First-principles data

1. AlAs (aluminum arsenide) [F-43m], As substituting for Al at the As-core 60° perfect dislocation, Burgers vector 1/2⟨110⟩, line along ⟨110⟩, glide plane (111), core structure: glide set, with a 5/7 ring and a single period, one defect per 16.1 Å of line: HSE06 on r2SCAN geometries (remark: the same calculation in r2SCAN missed its lab check in Si; includes the potential of a charged line, which depends on the cell) binding energy to the dislocation (positive = attractive) for a mid-gap Fermi level, charge state +2 at the core and +1 in the bulk 0.79 eV, defect–dislocation binding energy for q = +2, positive for attraction 1.14 eV, defect–dislocation binding energy for q = +1, positive for attraction 0.73 eV
2. Si (silicon) [Fd-3m], thallium on the silicon site at the undissociated 60° dislocation, Burgers vector 1/2⟨110⟩, line along ⟨110⟩, glide plane (111), core structure: glide set, with a 5/7 ring and its core atoms paired along the line, one defect per 15.4 Å of line: DFT (r2SCAN) (remark: this method missed its lab check) defect–dislocation interaction energy, attraction counted as positive, Fermi energy 0.21 eV above the valence band edge 1.26 eV, defect–dislocation interaction energy, attraction counted as positive, Fermi energy 0.34 eV above the valence band edge 1.26 eV
3. Ge (germanium) [Fd-3m], lithium interstitial at the Lomer edge dislocation, Burgers vector 1/2⟨110⟩, line along ⟨110⟩, glide plane (001), core structure: 5/7 ring, one defect per 16.1 Å of line: HSE06 on r2SCAN geometries (remark: the same calculation in r2SCAN missed its lab check in Si; an electronic state is unsure; the crystal between the cell's cores is strongly sheared) defect–dislocation interaction energy, attraction counted as positive, Fermi energy 0.05 eV above the valence band edge 0.29 eV, defect–dislocation interaction energy, attraction counted as positive, Fermi energy 0.14 eV above the valence band edge 0.29 eV
4. GaAs (gallium arsenide) [F-43m], Be_Ga at the As-core Lomer edge dislocation, Burgers vector 1/2⟨110⟩, line along ⟨110⟩, glide plane (001), core structure: 5/7 ring, one defect per 16.0 Å of line: DFT (r2SCAN) (remark: this method missed its lab check in Si; the clean dislocation would itself be charged; includes the potential of a charged line, which depends on the cell; the crystal between the cell's cores is strongly sheared) defect–dislocation binding energy for q = -1, positive for attraction 0.54 eV
5. SiC (silicon carbide) [F-43m], fluorine interstitial at the Si-core 30-degree Shockley partial, Burgers vector 1/6⟨112⟩, line along ⟨110⟩, glide plane (111), core structure: glide set, with its core atoms paired along the line, one defect per 12.3 Å of line: dielectric-dependent r2SCAN hybrid on r2SCAN geometries (remark: the same calculation in r2SCAN missed its lab check in Si) defect–dislocation binding energy for q = +1, positive for attraction 3.76 eV
6. InP (indium phosphide) [F-43m], Ni_In at the P-core Lomer edge dislocation, Burgers vector 1/2⟨110⟩, line along ⟨110⟩, glide plane (001), core structure: 5/7 ring, one defect per 16.7 Å of line: HSE06 on r2SCAN geometries (remark: the same calculation in r2SCAN missed its lab check in Si; includes the potential of a charged line, which depends on the cell; the crystal between the cell's cores is strongly sheared) defect–dislocation interaction energy, attraction counted as positive, Fermi energy 0.44 eV above the valence band edge 0.80 eV, defect–dislocation interaction energy, attraction counted as positive, Fermi energy 0.91 eV above the valence band edge 0.80 eV
7. ZnO [P63mc], Cu on Zn's site at the threading mixed (a+c) dislocation, Burgers vector 1/3⟨11-23⟩, line along [0001], glide plane (1-100), lowest core structure found, one defect per 10.4 Å of line: DFT (r2SCAN) (remark: this method missed its lab check in Si; may not be converged with the cell's size) defect–dislocation binding energy for q = 0, positive for attraction 0.98 eV
8. GaP (gallium phosphide) [F-43m], copper interstitial at the Ga-core 30-degree Shockley partial, Burgers vector 1/6⟨112⟩, line along ⟨110⟩, glide plane (111), core structure: glide set, with its core atoms paired along the line, one defect per 15.4 Å of line: DFT (r2SCAN) (remark: this method missed its lab check in Si; includes the potential of a charged line, which depends on the cell) defect–dislocation interaction energy, attraction counted as positive, Fermi energy 0.42 eV above the valence band edge 0.70 eV, defect–dislocation interaction energy, attraction counted as positive, Fermi energy 1.47 eV above the valence band edge 0.88 eV
9. Mo (molybdenum) [Im-3m], Mo-site Ir at an edge dislocation with b ∥ ⟨100⟩, Burgers vector ⟨100⟩, line along ⟨011⟩, glide plane (011), one defect per 8.9 Å of line: r2SCAN on PBEsol geometries (remark: this method missed its lab check in other metals) segregation energy to the dislocation, sign chosen so that positive means attraction 1.50 eV
10. GaN [P63mc], Cu on Ga's site at the threading screw (c-type) dislocation, Burgers vector [0001], line along [0001], lowest core structure found, one defect per 10.4 Å of line: HSE06 on r2SCAN geometries (remark: the same calculation in r2SCAN missed its lab check in Si) binding energy to the dislocation (positive = attractive) for a mid-gap Fermi level, charge state +1 at the core and -1 in the bulk 3.35 eV, defect–dislocation binding energy for q = +1, positive for attraction 5.27 eV, defect–dislocation binding energy for q = 0, positive for attraction 3.76 eV, defect–dislocation binding energy for q = -2, positive for attraction 2.18 eV